First-principles data

At the PBE0-D3(BJ) level, the gas-phase reaction Ta(NEt)Et3 → Ta(NEt)Et2 + Et shows a bond dissociation enthalpy, ΔH_298 of 299.7 kJ mol⁻¹ and an entropy change of the reaction at 298 K and 1 bar of 174 J/(mol K).

At the r2SCAN+rVV10//rev-vdW-DF2 level, Rh(CH<sub>2</sub>CHCH<sub>2</sub>)<sub>2</sub>* → Rh(CH<sub>2</sub>CHCH<sub>2</sub>)* + CH<sub>2</sub>CHCH<sub>2</sub>* on Rh(211) (remark: this method puts whole depositions too far uphill; the slab's lower magnetic state isn't used) shows a ΔE of reaction with adsorbates at infinite separation of -0.57 eV.

According to r2SCAN+rVV10, tetragonal (P4mm) PbZr<sub>0.5</sub>Ti<sub>0.5</sub>O<sub>3</sub>(001) sandwiched between NiO<sub>2</sub>-terminated LaNiO<sub>3</sub>(001) electrodes under short-circuit conditions (17 cation planes thick, ending in PbO, ordered alloy, cubic perovskite LaNiO3 strained to fit the film, abrupt single-domain model, at the interface that the polarization points away from) (remark: not checked against measurements; the electrode is strained by up to 5.1%) has a d(outermost film cations–first electrode plane) of 2.24 angstrom, a buckling Δz of the first electrode plane of 0.21 angstrom, a σ<sub>Bader</sub> (electrode half next to the interface) of -0.68 e/nm², a mean Bader charge on the outermost oxygen atoms of the film of -1.03 e and a greatest out-of-plane protrusion of the film's O atoms past its interfacial cation layer of 0.35 angstrom.

According to ωB97M(2)//PBE0-D3(BJ), the gas-phase reaction CH3CH(CH3)NCHCHNC(CH2)CH3 → CH3CHNCHCHNC(CH2)CH3 + CH3 has a reaction enthalpy at 298 K of 306.4 kJ mol⁻¹.

According to LAK ΔSCF on r2SCAN geometries, a Ga atom (neighbours O at 1.82, 1.87 and 1.89 Å; H at 1.57 Å; nearest metal Ga at 2.85 Å; 1.57 Å from the defect) at an O vacancy holding one H (charge +1; as H on metal; the missing O was bonded to 2 Ga and 1 Zn; nearest metals Ga at 1.8 Å, Zn at 2.0 Å, Ga at 2.5 Å, Zn at 3.1 Å and Ga at 3.3 Å) in amorphous Ga-Zn oxide (Ga:Zn = 2:1) (remark: not checked against measurements; a learned potential made the glass; without the cell's charged background, about 0.2 eV higher per unit of positive charge) has a gallium 2p core-level binding energy minus its mean value in the film without defects of -0.06 eV.

According to r2SCAN, wurtzite AlN with Sr on 4.17% of the cation sites and Hf on 4.17% of the cation sites (stress-free, one quasi-random Al44Sr2Hf2N48 cell, single domain) (remark: not checked against measurements) has a stress-form piezoelectric constant (e33) of 1.65 C m⁻², a stress-form piezoelectric constant (e31) of -0.56 C m⁻², a stress-form piezoelectric constant (e15) of -0.34 C m⁻² and a clamped-film piezoelectric coefficient e<sub>31</sub>,f of -1.13 C m⁻².

At the r2SCAN+rVV10//rev-vdW-DF2 level, the reaction Co(iPr-dad)* → Co(CH3CH(CH3)NCHCHNC(CH3)CH3)* + H* on Al/Co-terminated CoAl(110) (iPr-dad: 1,4-diisopropyl-1,4-diazabutadiene) (remark: the same calculation in rev-vdW-DF2 missed its lab check; the energy of spin polarization is rev-vdW-DF2's; the slab's lower magnetic state isn't used) shows an activation energy from the adsorbed reactant of 0.09 eV.

According to HSE06, Ga-site Cr in IGZO (InGaZnO<sub>4</sub>) in P2/m, No. 10 (Ga and Zn ordered in rows, charge +1, spin 1, about Cs symmetry, nucleus: Ga with 4 O at 1.87 to 1.88 Å, 3.18 Å from the atom with the most spin) (remark: the isotropic part lacks core polarization) has an isotropic hf interaction constant a of ⁶⁹Ga of 18.5 MHz and an anisotropic part (A∥ − a<sub>iso</sub>)/2 of the ⁶⁹Ga hyperfine interaction of 1.24 MHz.

At the B2GP-PLYP-D3(BJ)//ωB97X-D3(BJ) level, gaseous RhCl2(NH2)⁺ (doublet, cation of: amidodichlororhodium) shows an electronic energy difference E(quartet) − E(doublet) of 0.67 eV.

At the PBE0-D3(BJ)//ωB97X-D3(BJ) level, the homogeneous gas reaction in which GeCl<sub>4</sub> and Al(CH<sub>3</sub>)<sub>3</sub> swap ligands to yield GeCl<sub>3</sub>CH<sub>3</sub> and Al(CH<sub>3</sub>)<sub>2</sub>Cl (remark: not checked against measurements) shows a 298 K activation enthalpy for the singlet channel measured from the separated-reactant asymptote of 38.3 kJ mol⁻¹.

At the transition-state theory on ωB97M-V//r2SCAN+rVV10 level, the reaction O-H* + Hf(MeCp)2Me(OMe) → O-Hf(MeCp)2(OMe)* + CH4 (Hf(MeCp)2Me(OMe) = methoxo(methyl)bis(methylcyclopentadienyl)hafnium) on methylated amorphous SiO<sub>2</sub> with 2.8 Si-CH<sub>3</sub>/nm² and 1.4 OH/nm² (model of SiOCH) (1.45 nm² cell, gas at 10 Pa) (remark: r2SCAN+rVV10 missed its lab check on sticking probabilities; one patch of a glass that a learned potential made; the slab may have a lower form; with estimated vibrations) shows a log10 of net reaction events per site per second at 150 °C, disregarding competing reactions of -0.1, a log10 of net reaction events per site per second at 250 °C, disregarding competing reactions of -0.7, a log10 of net reaction events per site per second at 350 °C, disregarding competing reactions of -1.0 and a log10 of net reaction events per site per second at 450 °C, disregarding competing reactions of -1.3.

According to G₀W₀@r2SCAN + r2SCAN relaxation energies, Zr-site Cr in tetragonal zirconia (remark: less sure for a partly filled d or f shell; a charge may not be stable; the host's gap may be too narrow; not converged with the cell's size; not checked against measurements) has a (2+/+) thermodynamic transition level above the valence band edge of 1.73 eV.